DFT results

According to DD-PBE0 on HSE06 geometries, a defect pair of Ta substituting for Zr and C substituting for O in baddeleyite (zirconium oxide) (charge 0, spin 1/2, on the O site with 4 Zr at a mean 2.21 Å, about C1 symmetry, nucleus: Zr with 6 O at 2.04 to 2.31 Å and 1 C at 2.25 Å, 2.25 Å from the atom with the most spin) (remark: hardly checked against measurements for such a metal; this charge is never the stable one; the isotropic part lacks core polarization) has a ⁹¹Zr anisotropic hyperfine coupling constant b (A∥ = a + 2b) of -6.06 MHz.
According to r2SCAN on HSE06 geometries, Ta on Hf's site next to Y on Hf's site in HfZrO4 (Pc) (polar orthorhombic phase, Hf and Zr in alternate (001) planes, charge +1, spin 1/2, about C1 symmetry, nucleus: Zr with 7 O at 2.04 to 2.26 Å, 3.13 Å from the atom with the most spin) (remark: a lower, rearranged state exists; the isotropic part lacks core polarization; in a test radical the isotropic part was over 25% off the all-electron value) has a ⁹¹Zr anisotropic hyperfine coupling constant b (A∥ = a + 2b) of -0.34 MHz.
At the PBEsol on HSE06 geometries level, N on O's site next to a vacancy of O in ZrSiO4 (I41/amd) (charge 0, spin 1/2, about Cs symmetry, nucleus: Zr with 7 O at 2.06 to 2.24 Å, 3.76 Å from the atom with the most spin) (remark: this charge is never the stable one; the isotropic part lacks core polarization) shows a ⁹¹Zr anisotropic hyperfine coupling constant b (A∥ = a + 2b) of -7.19 MHz.